DFT results

Ga2AgSr5 [I4/mcm, #140] by r2SCAN => 4d orbital population per Ag atom (occupied states) 9.9, Ag 4d-band center vs. E_F (occupied states) -4.68 eV, 4s orbital population per Ga atom (occupied states) 1.5, Ga 4s-band center vs. E_F (occupied states) -5.69 eV, 4p orbital population per Ga atom (occupied states) 3.1, Ga 4p-band center vs. E_F (occupied states) -1.11 eV
Ra2MnPuO6 [Fm-3m] by r²SCAN+U => electric field gradient (EFG) V_zz at oxygen nuclei 7.63 ×10²¹ V/m², electric field gradient asymmetry η at the oxygen nucleus 0.00, magnitude of C_Q(O) 4.72 MHz, highest O NQR frequency 1.42 MHz
Sc2Ni3IrSi4 [P-4m2] by r2SCAN => volume-normalized absorption cross section of a small nanosphere in water (400–700 nm) 15 μm²/μm³, volume-normalized absorption cross section of a small nanosphere in water (700–1350 nm) 6.5 μm²/μm³
Hf3Zr2Rh2 [C2/m] by r2SCAN => N(E_F) with SOC 0.96 per eV per atom, cohesive energy with SOC 6.19 eV atom⁻¹
Li2Ag2ZnF6 [C2/m] by HSE06 => computed energy band gap 3.81 eV
Cr2Co3Zn [P4/mmm] by r2SCAN => mean Cr spin magnetic moment including the spin polarization it induces 1.35 Bohr magnetons
Zr5Sn3N [P63/mcm] by r2SCAN => mean Bader atomic volume of zirconium 15.8 Å^3, mean Bader atomic volume of tin 28.9 Å^3, mean Bader atomic volume of nitrogen 12.9 Å^3
In5Cu2Zr4 [P2/m, #10] by r2SCAN => CIE L* 78, colour parameter a* 0.00, b* (CIELAB color) 4, CIELAB chroma C* 4
Sc6GeAs5 [C2/m, #12] by r2SCAN => interband ε_2 averaged over 800–2500 nm 18
TmTbK2Te4 [P2/m, #10] by r²SCAN+rVV10 => V/N 34.5 Å³/atom
MgCuNa2F6 [P2_1/c, #14] by HSE06 => computed E_g (direct) 4.39 eV
In5MgCa4 [P4/mmm, #123] by r2SCAN => spectral width of the hyperbolic regime 0.00 eV, interband ε_2 averaged over 800–2500 nm 30
CoCaSrF7 [Pnma, #62] by r²SCAN+U => net magnetic moment μ 0.00 Bohr magnetons per atom
BaSi7P10 [P1, #1] by r2SCAN => effective electron mass along a direction 26° from [010] 0.23 m0, electron effective mass along a direction 34° from the reciprocal axis c* 0.39 m0, m_e* at 12° from the (100) plane normal 1.3 m0
Al11CrLa [C2/m, #12] by r2SCAN => formation energy -0.18 eV atom⁻¹
V6O5F19 [P1, #1] by r²SCAN+U+rVV10 => effective hole mass for density of states calculations 12 m0, valence band effective density of states N_v at 300 K 1e+21 per cm³, energy separation to the next valence band of the same spin 1.43 eV
CrPb2SrF8 [P-1, #2] by r²SCAN+U => minimum Cr–F interatomic distance 1.97 angstrom, minimum Pb–F interatomic distance 2.39 angstrom, minimum Sr–F interatomic distance 2.47 angstrom
ZnInF3 [Pm-3m] by r²SCAN with spin–orbit coupling => band gap E_g including spin-orbit coupling (r2SCAN) 2.96 eV
Ga2Cu2Pd [C2/m, #12] by r2SCAN => Im ε_inter at ħω = 0.5 eV 44, Im ε_inter at ħω = 0.75 eV 34, Im ε_inter at ħω = 1 eV 28, Im ε_inter at ħω = 1.25 eV 24, Im ε_inter at ħω = 1.5 eV 20, Im ε_inter at ħω = 2 eV 15
Cr2LaB6 [Immm, #71] by r2SCAN => formation energy -0.51 eV atom⁻¹
Ca4Pt [Pm-3m] by r2SCAN => Im ε_inter at ħω = 3 eV 2.9, Im ε_inter at ħω = 5 eV 3.2
BaSiO3 [P212121] by r2SCAN => bulk elastic modulus 61 GPa
Ni6Pd2N [Fm-3m] by r2SCAN => computed energy band gap 0.00 eV
In4Ca9N [I4/m, #87] by r2SCAN => electric field gradient (EFG) V_zz at indium nuclei 7.88 ×10²¹ V/m², electric field gradient asymmetry η at the indium nucleus 0.36, magnitude of C_Q(In) 147 MHz, highest In NQR frequency 24.3 MHz, electric field gradient (EFG) V_zz at nitrogen nuclei 2.54 ×10²¹ V/m², electric field gradient asymmetry η at the nitrogen nucleus 0.00